DFT results

GGA-PBEsol gives GeSb2Se4 (I-4m2) a lattice parameter a of 5.641 Å, a c of 11.13 Å, a crystal density of 5.928 g cm⁻³ and an average distance from each atom to its closest neighbor of 2.787 Å.
GGA-PBE predicts that Sc4O3Te3 (P2/m) has a V/N of 19.3 Å³/atom.